First-principles data

## Sn4PbGeSi2 (Cm), -1.5% biaxial strain in the (001) plane
DFT-PBEsol results
lowest Γ-point phonon frequency excluding acoustic modes (imaginary reported as negative): 16.33 cm⁻¹